Simulation summary

gas-phase reaction Fe(CO)4(CNMe) → Fe(CO)4 + CNMe, CNMe: methyl isocyanide
functional: ωB97M-V//PBE0-D3(BJ)
remark: this method missed its lab check; unsure, as CCSD(T) disagrees; a ground state's spin is unsure
reaction Gibbs free energy at 700 K and 1 bar: 28 kJ/mol

gas-phase reaction BCl3(py) → BCl3 + pyridine, py: pyridine
functional: ωB97M-V//PBE0-D3(BJ)
remark: this method missed its lab check
reaction Gibbs free energy at 700 K and 1 bar: -11 kJ/mol